| Crystal | Space group | System | Method | Result |
|---|---|---|---|---|
| K2LiScBr6 | I4/m | +1.5% biaxial strain parallel to (001) | HSE06 | calculated minimum direct band gap 4.525 eV; strain energy per atom 0.946 meV/atom; ⟨σ_∥⟩ (tension positive) 0.335 GPa |
| beta-KrF2 | - | at a pressure of 8 GPa | MGGAC | electron effective mass m* 0.89 m0 |